Calculated properties

When Ge1 O5 Sr3 [P-43m] (under 10 GPa pressure) is calculated with hybrid DFT (HSE06), the theoretical smallest direct gap is 4.089 eV.